{"formula": "MoWSi4", "sg": "Cmmm", "xc": "PBEsol", "volume per atom [A^3/atom]": 13.3}